Simulation summary

## T-phase (P42/nmc) HfO2 (112) film with 8 layers of metal ions and vacuum on both sides, indexed on a 3.6 × 3.6 × 5.2 Å cell, with 1 HCl taken up on each face per 36 Å² cell
r2SCAN+rVV10 results
remark: not checked against measurements; it may have no barrier to the lower form; only metastable
out-of-plane distance between metal-ion layers 1 and 2, numbered from each free surface and averaged over the two: 1.667 Å
out-of-plane distance between metal-ion layers 2 and 3, numbered from each free surface and averaged over the two: 1.857 Å
out-of-plane distance between metal-ion layers 3 and 4, numbered from each free surface and averaged over the two: 1.814 Å
out-of-plane distance between metal-ion layers 4 and 5, numbered from each free surface and averaged over the two: 1.790 Å

## substrate-free ZrO2 film with a thickness of 8 cation layers, cut parallel to the (110) plane of the polar Pca21 crystal, polar axis c, with 5 H2O taken up on each face per 37 Å² cell
one-shot HSE06 on r2SCAN+rVV10 orbitals and geometries results
remark: the same calculation in r2SCAN+rVV10 missed its lab check
E_surf (mean of both faces, relative to the crystal and free H2O at 0 K): -0.69 J/m^2
integral adsorption energy per H2O, starting from the uncovered film (negative for exothermic uptake): -1.029 eV

## elementary step SiH4* + Cl* → SiH3* + HCl* on Si/Ti-terminated Ti5Si3(0001)
rev-vdW-DF2 results
remark: the program warned about an electronic state
breaking Si-H bond distance at the TS: 2.05 Å
transition-state H–Cl distance for the bond being formed: 1.38 Å
transition-state imaginary-mode wavenumber with immobile slab atoms, sign dropped: 557 cm⁻¹
net charge on the adsorbate at the saddle point (Bader partitioning): -0.96 e
zero-point energy correction to the forward activation energy: -0.09 eV

## S substituting for Sc at the metastable form of the coincidence interface of Al3Sc(111) with N-terminated wurtzite AlN(000-1), substituting for Sc 1.3 Å from the interface plane, one solute atom per 1.16 nm², matched at 4:13 surface cells, rotated by 13.9°, AlN strained by 3.2% and 3.2%
DFT-r2SCAN results
remark: not checked against measurements; an idealized interface, with no sites tried inside the AlN; the clean interface may be only metastable; the solute relaxes over 1 Å off that site
solute segregation energy, referenced to a substitutional site in bulk Al3Sc (negative values favour segregation): -2.84 eV

## gaseous TaCl2Br⁺, doublet, cation of: bromodichlorotantalum
ωB97X-D3(BJ) results
r(Ta-Cl) (center to ligand): 2.204 Å
tantalum–bromine distance: 2.340 Å
bromine–tantalum–chlorine angle: 120 degrees
∠Cl–Ta–Cl: 120 degrees

## alpha-aluminum(III) oxide, germanium on the aluminum site, charge -1, no free-carrier scattering, 1e20 defects/cm³, averaged over directions
PBEsol (partly with r2SCAN force constants) + T-matrix and Boltzmann transport results
remark: the same calculation in r2SCAN missed its lab check on dopants that give free carriers; the defect's scattering is probably a little low
suppression of the phonon thermal conductivity at 300 K: 27 %
increase in inverse thermal conductivity at 300 K: 10 m K/kW

## w-ZnO containing uncompensated V_O at 2.08% of the O sites, stress-free, Zn48O47 cell
DFT-r2SCAN results
remark: not checked against measurements
kt^2: 7.1 %

## the aqueous equilibrium [Cu(H2O)6]²⁺ + N2H4 ⇌ [Cu(N2H4)(H2O)5]²⁺ + H2O, ligand, in any protonation state: hydrazine
PBE0-D3(BJ)/SMD//B3LYP-D4 with no outer waters results
remark: the same calculation in ωB97M-V/SMD missed its lab check; the method's mean absolute error on like measurements is 8.8 log units
base-10 logarithm of the binding constant K at 25 °C: 9.4